At the HSE06 on r2SCAN geometries level, an O atom (neighbours Ga at 1.87 Å (which has 5 O), Zn at 1.95 Å (4 O), In at 2.18 Å (6 O); 3.51 Å from the defect) at an O vacancy holding one H (charge -1; as H on metal; the missing O was bonded to 1 In, 1 Ga and 1 Zn; nearest metals In at 1.7 Å, Ga at 1.8 Å, Zn at 2.1 Å, Zn at 2.8 Å and Ga at 3.1 Å) in melt-quenched amorphous InGaZnO4 (quench rate 3 K/ps) (remark: such values missed their lab check; a learned potential made the glass; metals trap two of the electrons, and in HSE06 such forms are almost never as stable as charge +1) shows an electric quadrupole coupling constant C_Q of the O-17 nucleus of 3.08 MHz and an EFG asymmetry parameter η of 0.27.
According to HSE06 on r2SCAN geometries, an O atom (bonded to 3 In and 1 Zn; 3.19 Å from the defect) at an O vacancy (charge 0; the missing O was bonded to 2 In and 2 Zn; nearest metals In at 2.0 Å, In at 2.2 Å, Zn at 2.6 Å, Zn at 3.1 Å and In at 3.7 Å) in amorphous phase of In-Ga-Zn-O with 2:1:2 cation stoichiometry (remark: such values missed their lab check; a learned potential made the glass; it may ionize in a larger cell) has an electric quadrupole coupling constant C_Q of the O-17 nucleus of -3.97 MHz.
According to LAK on r2SCAN geometries, an O atom (bonded to 4 In; 2.63 Å from the defect) at interstitial H (charge +1; as a hydroxyl; nearest metals In at 2.5 Å, In at 2.7 Å, In at 2.7 Å, In at 2.7 Å and Zn at 2.7 Å) in amorphous phase of In-Ga-Zn-O with 2:2:1 cation stoichiometry (remark: such values missed their lab check; a learned potential made the glass; includes a lasting rearrangement of the glass) has an electric quadrupole coupling constant C_Q of the O-17 nucleus of 1.94 MHz.
At the LAK on r2SCAN geometries level, an O atom (bonded to 3 Ga and 1 Zn; 2.59 Å from the defect) at an O vacancy holding one H (charge -1; as H on metal; the missing O was bonded to 3 Ga; nearest metals Ga at 1.5 Å, Ga at 1.7 Å, Ga at 2.1 Å, Ga at 3.2 Å and Ga at 3.4 Å) in amorphous Ga-Zn oxide (Ga:Zn = 5:1) (remark: such values missed their lab check; a learned potential made the glass; metals trap two of the electrons, and in HSE06 such forms are almost never as stable as charge +1) shows an electric quadrupole coupling constant C_Q of the O-17 nucleus of 1.31 MHz.